Simulation summary

OFR2 predicts that Sc3HfPd4 in #166 has a D(E) averaged from about 0.4 eV below to about 0.4 eV above E_F of 0.740 states/eV per atom.
hybrid DFT (HSE06) gives NbWMo2Se8 in Imm2 (remark: doubtful: the cell's symmetry or starting geometry may have kept it from a lower structure) a D(E) averaged from about 0.4 eV below to about 0.4 eV above E_F of 0.192 states/eV per atom.
DFT-PBEsol predicts that C substituting for N in Sr6AuN in C2/m (1 in 4) has a D(E) averaged from about 0.4 eV below to about 0.4 eV above E_F of 0.811 states/eV per atom.
hybrid DFT (HSE06) gives a chromium atom occupying an aluminum lattice site (Cr_Al) in 211 MAX phase V2AlC (12.5% Cr) a D(E) averaged from about 0.4 eV below to about 0.4 eV above E_F of 0.385 states/eV per atom, an electron spin polarization in an energy window around E_F of -10.86 %, a net spin magnetic moment per cell of 0.277 μ_B and a maximum atom-resolved spin moment of 3.703 μ_B.